formula  space group  functional  remark  Debye temperature from elastic wave velocities [K]
Mn₃FeB₃C  Pm  MACE-MPA-0 (machine-learned potential)  -  776.8
Ni₂BiSbP₂  P2₁  PET-OMat-S (machine-learned potential)  -  292.8
yttrium scandate  Pmn2₁  HSE06  -  483.2
Ni₃Ag₅ intermetallic  Cmmm  EAM (force field)  -  269.2
IrAg₂Zn₈ intermetallic  Immm  PBEsol  -  254.9
Sc₅Ru intermetallic  P-1  PBEsol  -  349.7
Pd₈Ni₃Pt intermetallic  P1  EAM (force field)  -  284.4
CuAgAl₂Te₄ (copper silver aluminum telluride)  I-4  BEEF-vdW  -  205.7
Ca3MgF8  Immm  r2SCAN  -  397.1
Li₂CdSiTe₂Se₂  C2  HSE06  -  205.6
Y₄Hf₃O₁₂ (yttrium hafnium oxide)  P-1  SevenNet-l3i5+D3(BJ) (machine-learned potential)  -  465.2
AgAuTe (silver gold telluride)  C2/m  r2SCAN  doubtful: it relaxed to a cell whose proportions differ from the given one's by over 8%  126.6
ZrRuPdGa intermetallic  I-4m2  PBEsol  -  345.2
MoIr₄Rh₂Ga intermetallic  P4/mmm  r2SCAN  -  436.9
Cs₂PtI₂Br₂  Pmm2  PBEsol  -  100.3
K2RbAuBr2  Imm2  r2SCAN  -  136.7
Ag₃PdZn₂Si₄ (silver palladium zinc silicide)  C2  PET-OMAD-S (machine-learned potential)  -  260.0
BaSr2Pd  Cmcm  PBEsol  -  146.0
Ta₂Mo₄BC₃  Amm2  PET-MAD-S 1.6 (machine-learned potential)  -  450.6
TlNi₃O₆ (thallium nickel oxide)  C2/m  r2SCAN  -  315.5
Y₄SiPTe₂  P2/m  HSE06  -  331.5
La₈P₄S₃  C2/m  r2SCAN  -  304.1
V₇W₂Mo₂ intermetallic  C2/m  PBEsol  -  334.7
BaMgAuGa₂ intermetallic  Imm2  PBEsol  -  228.5